First-principles data

r2SCAN gives PtWSi4 [Cmce] a magnetization M of 0.00 μB per atom.
r2SCAN predicts that InAcLi2Se4 [Ama2] has an optical dielectric constant calculated with r2SCAN of 5.83.
r2SCAN+rVV10 predicts that CuSbP2 [I-42d] has a crystallographic density Dx of 4.89 g/cm³, a signed distance to the hull of all other phases (positive above) of 173 meV atom⁻¹, an E_coh of 3.46 eV atom⁻¹ and a DOS at EF of 0.02 per eV per atom.
r2SCAN predicts that the (001) surface plane of Ni4YP4 [P4/mmm] (remark: on (001), nearest to P) has a r2SCAN H2S(g) dissociative chemisorption barrier of 0.22 eV, a r2SCAN activation energy for dissociation of adsorbed H2S of 0.34 eV and an ETS for H2S dissociation in r2SCAN of 0.22 eV.